According to optB88-vdW//rev-vdW-DF2, NH on Ru(0001) in the presence of 5.9 nm⁻² of preadsorbed NH (1.02 nm² cell) (remark: the same calculation in rev-vdW-DF2 missed its lab check on clean surfaces) has a reaction energy of formation from gaseous NH3 and gaseous H2 of -0.35 eV and a change in adsorption energy relative to the clean surface (positive = weaker binding) of 0.45 eV.
At the optB88-vdW//rev-vdW-DF2 level, ring-C6 adsorbed on Ni-terminated δ-Ni2Si(100) (axes b < a < c) (ring-C6: a ring of bare carbon atoms) (remark: the same calculation in rev-vdW-DF2 missed its lab check) shows a reaction energy of formation from gaseous CH4 and gaseous H2 of 12.94 eV.
According to optB88-vdW//rev-vdW-DF2, CCHCHCCHO(ads) on Rh(211) (remark: the same calculation in rev-vdW-DF2 missed its lab check) has a formation energy (gas-phase references: CH4, H2O, H2) of 4.84 eV.
At the DFT-r2SCAN level, chlorine substituting for oxygen in amorphous indium zinc oxide with In:Zn = 1:2 (at an O site originally bonded to Zn at 2.02 Å, Zn at 2.04 Å, In at 2.09 Å, In at 2.16 Å, Fermi level at the conduction band minimum, against ½Cl2 and ½O2) (remark: a learned potential made the glass; not checked against measurements; one site in one model; in a larger cell the conduction band may take its electrons) shows a ΔE_f (charge -1) of 4.00 eV.
According to RPBE//rev-vdW-DF2, IrH(CO)2(ads) on Ir(111) (remark: the same calculation in rev-vdW-DF2 missed its lab check) has a ΔE_form (ref. Ir(s), CH4(g), H2O(g), H2(g)) of 2.86 eV.
At the HISS level, low-density amorphous InGaZnO4 (5.53 g/cm³) containing one interstitial N2 molecule (at a site beside a void where it rests at charge 0 as an N2 molecule, with N bonded to no metal, and N bonded to no metal, Fermi level at the conduction band minimum, against N2 gas) (remark: a learned potential made the glass; not checked against measurements; without dispersion; one site in one model) shows a ΔE_f (charge 0) of 0.16 eV.
According to r²SCAN+rVV10//rev-vdW-DF2, SiCl2SiCl3 adsorbed on Si-terminated PtSi(011) (axes b < a < c) (remark: the same calculation in rev-vdW-DF2 missed its lab check) has a formation energy (gas-phase references: HCl, SiH4, H2) of -5.55 eV.
At the RPBE//rev-vdW-DF2 level, CCHCC on Al/Ir-terminated IrAl(110) (remark: the same calculation in rev-vdW-DF2 missed its lab check) shows a reaction energy of formation from gaseous CH4 and gaseous H2 of 7.72 eV.
According to optB88-vdW//rev-vdW-DF2, SiHF2 adsorbed on Mo(110) (remark: the same calculation in rev-vdW-DF2 missed its lab check) has a formation energy (gas-phase references: HF, SiH4, H2) of -4.13 eV.
According to r²SCAN+rVV10//rev-vdW-DF2, H_ads on C54-TiSi2(111) with Si termination and a preadsorbed Si areal density of 18.4 nm⁻² (1.36 nm² cell) (remark: the same calculation in rev-vdW-DF2 missed its lab check on clean surfaces; the surface itself rearranges; the layer rearranges into a lower form than its reference; an adsorbed state may be short-lived; the layer is metastable) has an E_f [reference species: H2(g)] of -0.94 eV and a change in adsorption energy relative to the clean surface (positive = weaker binding) of -0.63 eV.
According to RPBE//rev-vdW-DF2, CCCHCCO(ads) on Cu(111) (remark: the same calculation in rev-vdW-DF2 missed its lab check) has a formation energy (gas-phase references: CH4, H2O, H2) of 10.69 eV.
At the optB88-vdW//rev-vdW-DF2 level, SiH2Cl adsorbed on the (110) facet of tetragonal-phase MoSi2 terminated by molybdenum and silicon (remark: the same calculation in rev-vdW-DF2 missed its lab check) shows a formation energy (gas-phase references: SiH4, HCl, H2) of -1.94 eV.
At the DFT-HSE06 level, interstitial H near the interface of Al2O3 on As-terminated In0.5Ga0.5As(001) (1.6 Å into the In0.5Ga0.5As from interface 2, the lower As-terminated (001) face of In0.5Ga0.5As against Al2O3, bonded to 1 As at charge +1, bonded to 1 As at charge -1, Fermi level at the VBM of In0.5Ga0.5As, against H2 molecules) (remark: one site in one model; not checked against measurements) shows a ΔE_f, charge state +1 of -0.25 eV and a ΔE_f, charge state 0 of 0.39 eV.
According to HISS, F on O's site in amorphous In-Ga oxide (In:Ga = 1:1) (at an O site originally bonded to Ga at 1.82 Å, Ga at 2.01 Å, In at 2.16 Å, In at 2.20 Å, Fermi level at the conduction band minimum, against ½F2 and ½O2) (remark: a learned potential made the glass; not checked against measurements; one site in one model) has a ΔE_f (charge +1) of -0.46 eV and a ΔE_f (charge -1) of 1.16 eV.
According to r²SCAN+rVV10//rev-vdW-DF2, Co(CO) adsorbed on silicon-terminated CoSi2(111) after deposition of 16.1 at./nm² of silicon (1.12 nm² cell) (remark: the same calculation in rev-vdW-DF2 missed its lab check on clean surfaces) has a ΔE_form (ref. Co(s), CH4(g), H2O(g), H2(g)) of 1.60 eV and a change in adsorption energy relative to the clean surface (positive = weaker binding) of 0.75 eV.
At the optB88-vdW//rev-vdW-DF2 level, CHCCC adsorbed on Al-terminated θ-CuAl2(001) (remark: the same calculation in rev-vdW-DF2 missed its lab check) shows a reaction energy of formation from gaseous CH4 and gaseous H2 of 5.94 eV.